Computed values

Bi3SbSe3Te3 (space group Pm, No. 6); PET-OMAD-S+D3(BJ) (machine-learned potential); modulus of rigidity (Hill average): 21.83 GPa; Young's modulus (Voigt–Reuss–Hill average): 56.22 GPa; Hill-averaged Poisson ratio: 0.288
L10 AgPd; PET-MAD-S 1.6 (machine-learned potential); modulus of rigidity (Hill average): 40.74 GPa; Young's modulus (Voigt–Reuss–Hill average): 110.1 GPa; alloy formation energy referenced to the Fm-3m phases of silver and palladium: -31.46 meV/atom; Hill-averaged Poisson ratio: 0.351; longitudinal wave velocity of the polycrystalline aggregate: 4.002 km s⁻¹; polycrystalline transverse sound velocity: 1.918 km s⁻¹